otherwise clean Si(001)-2×1, strained by −3.0% in its plane, reaction Cl* + H* → HCl(g) (recombinative desorption) at neighbouring atoms of two dimers in one row (Si-Cl and Si-H), 2.22 nm² cell by HSE06-D3(BJ)//r2SCAN+rVV10 (remark: r2SCAN+rVV10 missed its lab check on barriers; a state with two lone dangling bonds may have a lower, spin-polarized form; no saddle was found) → barrier height 2.54 eV